When an O atom (bonded to 2 In and 1 Ga; 2.79 Å from the defect) at an O vacancy holding one H (charge +1; as H on metal; the missing O was bonded to 3 In and 1 Ga; nearest metals Ga at 1.9 Å, In at 2.2 Å, In at 2.4 Å, In at 2.6 Å and Zn at 3.3 Å) in amorphous InGaZnO4 of low density (5.53 g/cm³) is calculated with LAK on r2SCAN geometries (remark: such values missed their lab check; a learned potential made the glass; includes a lasting rearrangement of the glass; the sign means little, as η is near 1), the ¹⁷O quadrupole coupling constant (C_Q) is -4.04 MHz.